Computed values

uncovered TiN(100) compared with amorphous SiO2 having an OH density of 4.1 nm⁻², initial uptake of MoCl5 after the inhibitor methanethiol (100 Pa; a full layer wherever it stays), precursor at 10 Pa | transition-state theory on optB88-vdW//r2SCAN+rVV10 (no better than guessing on published processes) (remark: r2SCAN+rVV10 missed its lab check on sticking probabilities; first steps on ideal surfaces, not a film's selectivity; one patch of a glass that a learned potential made; the limits are for a further step that takes 1 s or no time; the slab has a lower form; this approach missed its lab check on selectivity; uptake on SiO2 may be too low; uptake on TiN(100) is rough) | lower limit of log10 of the uptake rate on TiN(100) over that on SiO2 (400 °C): -2.5 | upper limit of log10 of the uptake rate on TiN(100) over that on SiO2 (400 °C): 0.4